orthorhombic CaCd₂ (121) surface [No. 74] | r2SCAN meta-GGA (remark: perhaps lowered by a distortion) | surface energy 0.68 J/m²
tetragonal LiPd₄Cd₈ (101) surface [No. 139] | r2SCAN meta-GGA | surface energy 0.91 J/m²
FeSbTe [P21/c], (100) surface, no spin | r2SCAN meta-GGA | surface energy 0.72 J/m²
tetragonal FeGa₃ (111) surface [No. 136], without spin polarization | r2SCAN meta-GGA (remark: may be polar) | surface energy 1.40 J/m²
monoclinic MgBe₂Te₃ (221̄) surface [No. 9] | r2SCAN meta-GGA | surface energy 0.49 J/m²
trigonal BiGeTe₃ (0001) surface [No. 162] | r²SCAN+rVV10 | surface energy 0.14 J/m²
tetragonal HfSiO₄ (310) surface [No. 141] | r2SCAN meta-GGA | surface energy 1.40 J/m²
tetragonal YCu₂Ge₂ (116) surface [No. 139] | r2SCAN meta-GGA | surface energy 1.22 J/m²
La2MgNi16 [R3m], (10-11) surface | r2SCAN meta-GGA | surface energy 1.75 J/m²
BaSeO4 [Pnma], (110) surface | r2SCAN meta-GGA | surface energy 0.47 J/m²
hexagonal MnPdGe (202̄1) surface [No. 189] | r2SCAN meta-GGA | surface energy 1.14 J/m²
hexagonal Ti₅CuBi₃ (101̄0) surface [No. 193] | r²SCAN+rVV10 | surface energy 1.20 J/m²
tetragonal ZrCuSiAs (001) surface [No. 129] | r2SCAN meta-GGA | surface energy 1.51 J/m²
orthorhombic OsSi₂ (110) surface [No. 64] | r2SCAN meta-GGA | surface energy 1.68 J/m²
pyrochlore Bi₂Ti₂O₇ (411) surface | r2SCAN meta-GGA (remark: perhaps lowered by a distortion) | surface energy 0.97 J/m²
In2SbP [I-42d], (110) surface | r²SCAN+rVV10 | surface energy 0.66 J/m²
tetragonal Cu₃FeS₄ (101) surface [No. 121] | r2SCAN meta-GGA | surface energy 0.63 J/m²
half-Heusler NbFeSb (111) surface, without spin polarization | r2SCAN meta-GGA (remark: may be polar) | surface energy 2.06 J/m²
β-ThSiO₄ (010) surface | r2SCAN meta-GGA | surface energy 0.91 J/m²
tetragonal ZrGa (112) surface [No. 141] | r2SCAN meta-GGA | surface energy 1.69 J/m²
tetragonal SrPd₂Si₂ (104) surface [No. 139] | r2SCAN meta-GGA | surface energy 1.01 J/m²
tetragonal Mn₃FeCo₄ (104) surface [No. 123] | r2SCAN meta-GGA | surface energy 2.48 J/m²
orthorhombic SrGa₂Si₂O₈ (010) surface [No. 62] | r2SCAN meta-GGA | surface energy 0.96 J/m²
monoclinic LiBaAlF₆ (111) surface [No. 14] | r2SCAN meta-GGA | surface energy 0.51 J/m²
monoclinic In₃AsP₂ (101) surface [No. 9] | r²SCAN+rVV10 | surface energy 0.79 J/m²
tetragonal B₂AsP (110) surface [No. 122] | r²SCAN+rVV10 | surface energy 2.04 J/m²
orthorhombic Zr₂Ga₃ (151) surface [No. 43] | r2SCAN meta-GGA | surface energy 1.66 J/m²
tetragonal TiW₇ (112) surface [No. 123] | r2SCAN meta-GGA | surface energy 3.40 J/m²
Fe3Ni12Zn [P4/mmm], (001) surface | r2SCAN meta-GGA | surface energy 2.18 J/m²
tetragonal PbBi₂Nb₂O₉ (105) surface [No. 139] | r2SCAN meta-GGA | surface energy 0.68 J/m²
tetragonal Nb₂Mo (116) surface [No. 139] | r2SCAN meta-GGA | surface energy 2.83 J/m²
Ca3Hg2 [P4/mbm], (001) surface | r2SCAN meta-GGA | surface energy 0.64 J/m²